Calculated properties

Calculations on wurtzite AlN with Sc on 33.3% of the cation sites ((0001) film at -3% biaxial strain, one quasi-random Al32Sc16N48 cell) with r²SCAN+rVV10 yield a volume per cation site of 22.39 Å³, a c/a ratio of 1.633, a mean internal parameter u of 0.3799 and a mean in-plane stress (positive if tensile) of -10.1 GPa.
Calculations on antipolar orthorhombic Pbca ZrO2 with a scandium cation fraction of 6.25% and a compensating oxygen-vacancy concentration of 1.56% of O sites (clamped to the polar phase's (001) plane at 0% biaxial strain, in its own lowest orientation, one quasi-random Zr30Sc2O63 cell) with r²SCAN+rVV10 yield a volume per cation site of 33.55 Å³ and a mean in-plane stress (positive if tensile) of -1.0 GPa.
Calculations on polar orthorhombic ZrO2 whose cation sites are 6.25% Ga and 6.25% Sc, with 3.12% of the O sites vacant to compensate (stress-free, one quasi-random Zr28Ga2Sc2O62 cell) with r²SCAN+rVV10 (remark: the polar phase is strongly distorted) yield a volume per cation site of 33.80 Å³ and a mean polar displacement of the anions from their fluorite sites of 0.188 Å.
With r²SCAN+rVV10, we obtain for Al0.83Sc0.17N in the zinc blende structure with compensating vacancy concentrations of 2.08% on the cation sublattice and 2.08% on the nitrogen sublattice (stress-free, one quasi-random Al39Sc8N47 cell) a volume per cation site of 22.05 Å³.
Calculations on polar orthorhombic (Pca21) ZrO2 with Si on 6.25% of the cation sites ((001) film at -1% biaxial strain, one quasi-random Zr30Si2O64 cell, uniform polarization reversal through the tetragonal structure) with r²SCAN+rVV10 yield a volume per cation site (at the transition state) of 33.44 Å³ and a theoretical band gap (at the transition state) of 4.5 eV.
With r²SCAN+rVV10, we obtain for antipolar orthorhombic (Pbca) ZrO2 with Ce on 12.5% of the cation sites, with the dopants filling adjacent cation planes in turn, normal to the polar phase's c axis (stress-free, Zr28Ce4O64 cell) a volume per cation site of 34.59 Å³.
With r²SCAN+rVV10, we obtain for vacancy-compensated Ga-doped Pca2₁ ZrO2, Ga on 12.5% of cation sites and vacancies on 3.12% of O sites ((001) film at 0% biaxial strain, one quasi-random Zr28Ga4O62 cell) (remark: the polar phase is strongly distorted) a volume per cation site of 33.68 Å³, a mean polar displacement of the anions from their fluorite sites of 0.166 Å and a mean in-plane stress (positive if tensile) of 0.0 GPa.
Calculations on polar orthorhombic (Pca21) Hf0.5Zr0.5O2 with Sn on 12.5% of the cation sites (stress-free, one quasi-random Hf14Zr14Sn4O64 cell, lowest unconstrained path found for polarization reversal in 32 formula units) with r²SCAN+rVV10 (remark: the saddle is unconfirmed) yield a volume per cation site (at the transition state) of 35.53 Å³ and a theoretical band gap (at the transition state) of 4.7 eV.
Calculations on ZrO2:(Y,Ta) in the polar Pca2₁ phase, on 6.25% and 6.25% of cation sites respectively (stress-free, one quasi-random Zr28Y2Ta2O64 cell) with r²SCAN+rVV10 yield a volume per cation site of 34.02 Å³ and a mean polar displacement of the anions from their fluorite sites of 0.286 Å.
Calculations on vacancy-compensated La-doped Pca2₁ Hf0.5Zr0.5O2, La on 6.25% of cation sites and vacancies on 1.56% of O sites ((111) film at 0% biaxial strain, one quasi-random Hf15Zr15La2O63 cell, lowest unconstrained path found for polarization reversal in 32 formula units) with r²SCAN+rVV10 yield a volume per cation site (at the transition state) of 33.94 Å³ and a theoretical band gap (at the transition state) of 4.2 eV.
Calculations on rocksalt-structured GaN with 6.25% of its cation sites taken by Zn and 2.08% by Mo (stress-free, one quasi-random Ga44Zn3MoN48 cell) with r²SCAN+rVV10 yield a volume per cation site of 18.84 Å³.
Calculations on rs-Al0.75Sc0.25N doped with 18.8 cat.% Be and compensated by V_N on 6.25% of the N sites (stress-free, one quasi-random Al27Sc12Be9N45 cell) with r²SCAN+rVV10 yield a volume per cation site of 18.16 Å³.
Calculations on antipolar orthorhombic (Pbca) ZrO2 with Sr on 3.12% of the cation sites and compensating vacancies on 1.56% of the O sites (clamped to the polar phase's (111) plane at -3% biaxial strain, in its own lowest orientation, one quasi-random Zr31SrO63 cell) with r²SCAN+rVV10 yield a volume per cation site of 32.88 Å³ and a mean in-plane stress (positive if tensile) of -11.1 GPa.
Calculations on vacancy-compensated Ba-doped Pca2₁ ZrO2, Ba on 3.12% of cation sites and vacancies on 1.56% of O sites ((111) film at 0% biaxial strain, one quasi-random Zr31BaO63 cell, uniform polarization reversal with oxygen crossing the cation planes, through Pbcm) with r²SCAN+rVV10 yield a volume per cation site (at the transition state) of 33.65 Å³ and a theoretical band gap (at the transition state) of 3.9 eV.
With r²SCAN+rVV10, we obtain for monoclinic (P21/c) ZrO2 with Mg on 3.12% of the cation sites and compensating vacancies on 1.56% of the O sites (clamped to the polar phase's (111) plane at 0% biaxial strain, in its own lowest orientation, one quasi-random Zr31MgO63 cell) (remark: the monoclinic phase is strongly distorted) a volume per cation site of 35.40 Å³ and a mean in-plane stress (positive if tensile) of 3.4 GPa.
With r²SCAN+rVV10, we obtain for wurtzite AlN alloyed with Gd at 16.7% of the cation sites ((0001) film at -3% biaxial strain, one quasi-random Al40Gd8N48 cell, uniform polarization reversal through the layered hexagonal structure) (remark: 4f levels left out) a volume per cation site (at the transition state) of 23.21 Å³, a c/a ratio (at the transition state) of 1.747 and a theoretical band gap (at the transition state) of 2.2 eV.